Calculated properties

Calculations on Fe₂Co [#140] with PBE yield a net magnetic moment μ of 2.27 μB per atom.
With r2SCAN, we obtain for CuCoMnO₄ [#74] a net magnetic moment μ of 0.43 μB per atom.
Calculations on V₃SeI₇ [#156] with r2SCAN+rVV10 yield a net magnetic moment μ of 0.55 μB per atom.
Calculations on MnCo4Ga2Al [I4/mmm] with r2SCAN yield a net magnetic moment μ of 0.63 μB per atom.
Calculations on Li₂CrCl₂F₂ [#43] with r2SCAN+U yield a net magnetic moment μ of 0.00 μB per atom.
With PBE, we obtain for Ta₃WB₃C [#63] a net magnetic moment μ of 0.00 μB per atom.
Calculations on U₂TcC₂ [#139] with r2SCAN yield a net magnetic moment μ of 0.00 μB per atom.
Calculations on LiVOF₃ [#4] with r2SCAN+U (remark: the magnetic order is undecided) yield a net magnetic moment μ of 0.17 μB per atom.
With PBE, we obtain for CsTiCl3 [P-6m2] a net magnetic moment μ of 0.00 μB per atom.
With r2SCAN+rVV10, we obtain for RbNbTe₃ [#52] a net magnetic moment μ of 0.00 μB per atom.
Calculations on Ti₂Ge₃O₁₀ [#31] with r2SCAN yield a net magnetic moment μ of 0.00 μB per atom.
With r2SCAN, we obtain for Li₇W₄N₈ [#166] a net magnetic moment μ of 0.00 μB per atom.